crystal	theory	remark	0 K thermochemical limit for the reaction [eV]
gas-phase dissociative electron attachment e⁻ + TiCl3(SMe) → TiCl2(SMe)⁻ + Cl	PBE0-D3(BJ)//ωB97X-D3(BJ)	not checked against measurements	2.15
the gas-phase dissociative ionization e⁻ + TaCpCl4 → TaCpCl3⁺ + Cl + 2 e⁻	B2GP-PLYP-D3(BJ)//ωB97X-D3(BJ)	not checked against measurements	9.66